Simulation summary

formula; space group; functional; remark; formation energy referenced to the P2/m phases of Sc₅InN₆ and Y₅InN₆ [meV per atom]
InSc₂Y₃N₆; P2/m; optB86b-vdW; doubtful: it includes the strain energy of another functional's geometry; 52.65
YSc4InN6; Pm; r2SCAN+D3(BJ); doubtful: it includes the strain energy of another functional's geometry; 27.77